Calculated properties

formula; method; minimum atom–atom distance between film and substrate [Å]; interface dipole Δ [eV]
film of PrH2(111) on KPrTe2(10-14); r²SCAN+rVV10; 2.42; -0.363
film of W2C(010) on Y3GaO6(110); r²SCAN+rVV10; 1.98; 2.39
film of Ta(111) on rhombohedral Al2O3(0001); r²SCAN+rVV10; 2.29; 1.02
film of Zr5Al3C(10-10) on MoSe2(0001); r²SCAN+rVV10; 2.46; 0.102
film of NiMnSb(111) on hexagonal BN(0001); r²SCAN+rVV10; 2.92; 0.926
film of Re(0001) on MgTi2O5(001); r²SCAN+rVV10; 2.03; 0.655
Fm-3m TiN(100) on I-4 ZnAl2Se4(100); r²SCAN+rVV10; 2.87; -1.29
film of Au(111) on AlF3(10-11), lattice match 2; r²SCAN+rVV10; 2.87; -0.255
Fm-3m Ag(100) on Fm-3m CaS(100); r²SCAN+rVV10; 2.73; 1.25
film of Co2Al9(001) on SiC(110) [F-43m], lattice match 4; r²SCAN+rVV10; 1.96; -0.917
film of Nb4AlC3(0001) on hexagonal MoS2(0001); r²SCAN+rVV10; 2.55; -0.265
film of Hf2S(10-10) on Te(10-10), lattice match 2; r²SCAN+rVV10; 2.72; -0.615
film of cubic TaN(100) on BaAgSb(10-10); r²SCAN+rVV10; 2.30; -0.0725
film of Cu(100) on Si2N2O(110); r²SCAN+rVV10; 2.02; -0.563
film of YbHg(100) on SrMoO4(001); r²SCAN+rVV10; 2.24; -0.485
film of δ-NbN(100) on PtO2(110); r²SCAN+rVV10; 1.96; -4.21
film of Pb(110) on TlF(100); r²SCAN+rVV10; 3.44; 0.142
film of MoP2(010) on PtO2(110); r²SCAN+rVV10; 1.59; -2.10
film of AuSn4(010) on monoclinic ZrO2(11-1), lattice match 2; r²SCAN+rVV10; 2.14; 0.516
Pm-3n Mo3Ge(100) on P2/c ScNbO4(010); r²SCAN+rVV10; 2.14; 0.532
film of Pt2Si(101) on ZnPtF6(01-12); r²SCAN+rVV10; 1.63; -1.96
I41md TaP(001) on Pmn21 Ag3AsS4(110); r²SCAN+rVV10; 2.32; -1.02
Fm-3m Rh(100) on Pnnm InS(100), fit 3; r²SCAN+rVV10; 2.23; -0.636
film of Sb(0001) on TlSbTe2(0001); r²SCAN+rVV10; 3.30; 0.614